DFT results

PET-OMat-S (machine-learned potential) predicts that CoCu2 in P-6m2 (remark: without LO-TO splitting) has a maximum zone-center phonon frequency (no LO-TO splitting) of 260 1/cm.

PET-OMat-S (machine-learned potential) gives Cs4TeHI in I4mm (remark: without LO-TO splitting) a maximum zone-center phonon frequency (no LO-TO splitting) of 554 1/cm.

PBEsol predicts that CaTi2N3 in Immm (remark: without LO-TO splitting) has a maximum zone-center phonon frequency (no LO-TO splitting) of 685 1/cm.

PET-MAD-S 1.6 (machine-learned potential) gives Cs3Rb2I5 in C2/m (remark: without LO-TO splitting) a maximum zone-center phonon frequency (no LO-TO splitting) of 75 1/cm.

PBEsol predicts that Ir8Co in I4/mmm (remark: without LO-TO splitting) has a maximum zone-center phonon frequency (no LO-TO splitting) of 207 1/cm.

PET-OMAD-S (machine-learned potential) gives Mg2CdHgTe4 in P3m1 (remark: without LO-TO splitting) a maximum zone-center phonon frequency (no LO-TO splitting) of 259 1/cm.

PBEsol gives La2Fe2P2N in C2/m (remark: without LO-TO splitting) a maximum zone-center phonon frequency (no LO-TO splitting) of 745 1/cm.

PBEsol gives Pt5Al in C2/m (remark: without LO-TO splitting) a maximum zone-center phonon frequency (no LO-TO splitting) of 292 1/cm.